First-principles data

1. rhombohedral antimony telluride, Ni incorporated on the Sb sublattice (NiSb): r²SCAN+rVV10 nearest-neighbour distance dNN of Ni (neighbour: Te), charge -1 2.71 Å, distance of the Ni atom from the lattice site, charge -1 0.23 Å, nearest-neighbour distance dNN of Ni (neighbour: Sb), charge -3 2.53 Å, distance of the Ni atom from the lattice site, charge -3 2.59 Å
2. α-As2Te3 (C2/m), Ni on As's site, on the 4i site with 6 Te neighbours at a mean 2.88 Å: HSE06 nearest-neighbour distance dNN of Ni (neighbour: Te), charge +1 2.52 Å, distance of the Ni atom from the lattice site, charge +1 0.14 Å, nearest-neighbour distance dNN of Ni (neighbour: Te), charge 0 2.53 Å, distance of the Ni atom from the lattice site, charge 0 0.12 Å, nearest-neighbour distance dNN of Ni (neighbour: Te), charge -1 2.68 Å, distance of the Ni atom from the lattice site, charge -1 0.12 Å